{"formula": "bare HfO2(001) (monoclinic, rearranged, 11.4 HCl adsorbed per nm²)", "case": "1.05 nm² supercell", "xc": "r²SCAN+rVV10", "remark": "a rebuilt layer, which a real surface needn't reach", "number of broken back bonds per cell": 10}